First-principles data

When AlGaIn₂O₆ (#8) is calculated with DFT-PBEsol (remark: doubtful: the cell and its end members may not have kept one structure), the energy of mixing from Ga3AlO6 and In3AlO6 in the Cm structure is 14.48 meV/atom.
When InGa2AlO6 (Cm) is calculated with PBE+D3(BJ) (remark: doubtful: it includes the strain energy of another functional's geometry), the energy of mixing from Ga3AlO6 and In3AlO6 in the Cm structure is -6.647 meV/atom.